At the r²SCAN+rVV10 level, the reaction SiH4(g) → SiH3* + H* (dissociative adsorption; SiH3 goes to the P atom and H to the Si atom) at the two atoms of one dimer (bare Si and bare P) on clean Si(001)-(2×1) (2.36 nm² cell) shows a Si-P distance at the transition state (a bond that the reaction forms) of 2.73 Å, a H-Si distance at the transition state (a bond that the reaction forms) of 1.60 Å, a Si-H distance at the transition state (a bond that the reaction breaks) of 1.73 Å and a lower bound on the transition state's imaginary frequency of 181 cm-1.